Calculated properties

Q: What does HSE06 give for In$_{5}$AlSb$_{6}$ (P3m1) (lattice fixed to that of Ga$_{5}$AlSb$_{6}$)?
A: The calculated band gap is 1.21 eV.

Q: What does GFN1-xTB (tight binding) give for Mo$_{3}$SnS$_{5}$Se$_{3}$ (P3m1) ([11$\bar{2}$0] axis strained uniaxially by -2%) (remark: doubtful: it relaxed to a cell whose proportions differ from the given one's by over 8%)?
A: The energy relative to the unstrained cell is 3.111 meV/atom and the uniaxial stress, positive in tension is -3.041 GPa.

Q: What does r2SCAN+SOC give for Sc2PbHfO6 (R-3) (at 3 GPa)?
A: The hole mass (harmonic mean over directions) is 2.294 m_e.

Q: What does r2SCAN give for α-MoB$_{2}$?
A: The density of states within about 0.2 eV of the Fermi level is 0.465 states/eV per atom and the mean Fermi velocity is 6.851 10⁵ m/s.

Task: estimate the PBE result for NbWAl$_{10}$ (P312) ((0001) in-plane biaxial strain of -1.5%).
Answer: volume 15.6 Å³/atom

Task: estimate the GW (G0W0@PBE) result for anatase TiO$_{2}$.
Answer: calculated band gap 3.58 eV
When it is measured, the band gap is 3.2 eV (anatase, bulk).

Task: estimate the PBEsol result for In$_{2}$Ga$_{2}$AlAs$_{5}$ (R3m) ((0001) in-plane biaxial strain of +1%).
Answer: volume 25.3 Å³/atom

Q: What does PBE give for LuY (P$\bar{6}$m2)?
A: The formation energy is 0.01 eV/atom.

Q: What does PBE give for PdNi$_{3}$Ge$_{2}$Si$_{2}$ (Pm)?
A: The formation energy is -0.40 eV/atom.

Task: estimate the PBE result for Co$_{4}$HfZrSi$_{4}$ (Cmmm).
Answer: formation energy -0.77 eV/atom

Q: What does PBE+D3(BJ) give for rock-salt LaP (Fm$\bar{3}$m) ((001) in-plane biaxial strain of -1.5%)?
A: The lowest optical phonon at the zone centre (negative if imaginary) is 164.6 cm⁻¹.

Task: estimate the PBE+D3 result for K2SnTe3 (Cmce) (-2.25% biaxial strain in the (010) plane).
Answer: calculated band gap 0.83 eV

Q: What does PBE give for CuO (P42/mmc) (remark: doubtful: it includes the strain energy of another functional's geometry)?
A: The formation energy is -0.56 eV/atom.
In the lab, CuO (monoclinic, C2/c) shows a formation enthalpy of -155.2 kJ/mol (298 K).

Task: estimate the PBE+D3(BJ) result for Ti$_{2}$SSe$_{3}$ (P3m1).
Answer: lowest optical phonon at the zone centre (negative if imaginary) 38.03 cm⁻¹

Task: estimate the PBE+D3(BJ) result for LiAg$_{3}$Cl$_{4}$ (C2/m) ((001) in-plane biaxial strain of +1.5%) (remark: doubtful: the differences between the cells may be largely numerical noise or rounding).
Answer: electron effective mass 0.31 m_e

Task: estimate the PBE result for CsI (Pm$\bar{3}$m) (lattice fixed to that of CsBr).
Answer: static dielectric constant 6.3
When unstrained CsI (Pm-3m) is measured, the static permittivity is 6.59.